Calculated properties

(111) face of bare nickel, ordered monolayer of the alcohol C8H18O (R-OH → RO* + ½ H2, R = octyl), molecules packed at 3.85 per nm², 1 to a cell
functional: BEEF-vdW on rev-vdW-DF2 geometries
remark: not checked against measurements
SAM formation energy per molecule vs the unfunctionalized surface and gas-phase precursor (negative if exothermic): -0.75 eV
substrate work function before coating: 5.28 eV

bulk SnF4 (I4/mmm), etch reaction SnF4(s) + 3 HI(g) → SnFI3(g) + 3 HF(g)
functional: HSE06-D3(BJ)//r2SCAN+rVV10
remark: only r2SCAN+rVV10 has a lab check's verdict
overall reaction energy, normalised to the number of atoms removed: -0.63 eV

amorphous ternary oxide containing gallium and zinc in a mole ratio of 2 to 1, Ga atom (bonded to 5 O; to 4 O without the defect; 2.57 Å from the defect) at an O vacancy holding two H (charge +2; as one H on metal and a hydroxyl; the missing O was bonded to 2 Ga and 1 Zn; nearest metals Zn at 1.7 Å, Ga at 1.8 Å, Ga at 3.1 Å, Ga at 3.3 Å and Ga at 3.3 Å)
functional: r2SCAN meta-GGA
remark: such values missed their lab check; a learned potential made the glass; includes a lasting rearrangement of the glass; the sign means little, as η is near 1
⁷¹Ga NMR quadrupolar coupling parameter C_Q: 25.7 MHz
electric field gradient asymmetry parameter: 0.94

alpha-quartz silicon(IV) oxide, defect pair of phosphorus replacing silicon and tin replacing silicon, charge-state-specific ground-state geometry
functional: r2SCAN meta-GGA
remark: not checked against measurements
relaxation volume of the defect with charge 0: 16.7 Å3

monoclinic hafnium(IV) oxide, defect pair of carbon replacing oxygen and tantalum replacing hafnium, charge +2, spin 1/2, on the O site with 3 Hf at a mean 2.08 Å, about C1 symmetry, nucleus: O with 3 Hf at 2.05 to 2.10 Å, 2.8 Å from the atom with the most spin
functional: r2SCAN on HSE06 geometries
¹⁷O quadrupole coupling constant: -0.65 MHz
∫(ρ↑ − ρ↓) dV over the atom's Voronoi cell: 0.021 electrons

SiH2I2 adsorbed on Si-terminated C54-TiSi2(111) precovered with 3.9 (Cp) per nm², surface cell area 1.82 nm²
functional: optB88-vdW//rev-vdW-DF2
remark: the same calculation in rev-vdW-DF2 missed its lab check on clean surfaces; an adsorbed state may be short-lived; it may split as it lands; a pose with a barely broken bond is lower; the layer has a lower arrangement that the search missed; the clean surface's cell may differ in width; it binds differently on the clean surface
coverage-induced change in adsorption energy from the clean surface (positive if weaker): -0.06 eV

initially bare Cu(110), then modified (added Br: 8.4 per nm²), recoil ejection of Br from the surface, kick along the outward normal to the Br atom, which has 5 Br-Cu bonds to the surface and lies 0.16 Å below the highest atom, 0.72 nm² cell at 0 K, one trajectory after a recoil of 3.157 eV
functional: r2SCAN molecular dynamics
remark: may be off, as the trajectory didn't conserve energy well
vertical rise Δz of Br at 221.01 fs: 3.54 angstrom

a regular Si-Si bond with added H and F near the interface of Si4O5N2 on Si(001), 1.0 Å into the Si from interface 1
functional: TASK
remark: one site in one model; one charge is only metastable; its rebonding leaves an atom further out short of a bond; the defect moves or rebonds away from this site; the same calculation in HSE06 missed its lab check
ε(+1/0) − E_VBM, Si: -1.19 eV

decomposition of SiBr3Cl* to SiBr3* and Cl* on the Sc/Si-terminated (010) surface of ScSi indexed with c < a < b
functional: optB88-vdW//rev-vdW-DF2
remark: not checked against measurements
energy change of the surface reaction, each species adsorbed on its own: -1.27 eV

HfO2/SiO2 (La-doped) on Si(001), Hf atom (bonded to 6 O at 1.96 to 2.44 Å; 4.1 Å into the amorphous HfO2 from the SiO2/HfO2 interface nearest the channel's lower face) in a stack
functional: PBEsol ΔSCF on HSE06 geometries
remark: atoms' shifts narrowly missed their lab check; one small model of the interface; a final state kept from drawing electrons into an empty level; the frozen core made Hf's shifts 21% too large in test molecules
Hf 4f binding energy shift relative to the average inside the amorphous HfO2: 0.11 eV
Hf 4f BE shift due to initial-state effects, relative to the average BE inside the a-HfO2 layer: 0.11 eV
screening contribution to the Hf 4f binding energy shift relative to the average in the amorphous HfO2 interior: 0.00 eV

layered hexagonal (held flat) ZnO with La on 8.33% of the cation sites and compensating vacancies on 4.17% of the cation sites, stress-free, one quasi-random Zn42La4O48 cell
functional: DFT (PBEsol)
remark: not checked against measurements
lattice parameter a: 3.443 angstrom
unit-cell edge c: 4.610 angstrom

monolayer H-MoTe2 on a polar monolayer of CuGaP2Se6, √3×√3 on 1×1 cells, rotated by 30°, the polar layer strained to fit, the polar layer's dipole away from H-MoTe2, which lies on its side without the Cu
functional: HSE06 on r2SCAN+rVV10 geometries
remark: not checked against measurements; the polarity is only the starting one, as the polar layer doesn't keep both
VBM w.r.t. upper vacuum, at Γ (folded supercell zone): -5.227 eV
VBM weight on layer 1 from the bottom: 0.00 %
VBM weight on layer 2 from the bottom: 100 %
conduction band minimum relative to the vacuum above (at K in the supercell's folded zone): -3.945 eV
share of the CBM partial charge density in layer 1 from the bottom: 97 %
share of the CBM partial charge density in layer 2 from the bottom: 3 %